HfSi7C8 (Pm), N substituting for C (site 6 of 8), 6.25% N | PBEsol | lattice constant a: 5.438 Å | unit-cell edge length b: 3.126 Å | unit-cell edge length c: 10.27 Å | avg. dopant–NN distance (4 neighbors): 1.942 Å | lattice volume change on a per-atom basis: -0.542 %
CuHf₂Sb₃ (P4̄m2), platinum-on-copper substitution, 1 in 4 | PBE | lattice constant a: 3.930 Å | unit-cell edge length c: 8.565 Å | avg. dopant–NN distance (8 neighbors): 2.878 Å | lattice volume change on a per-atom basis: 0.424 %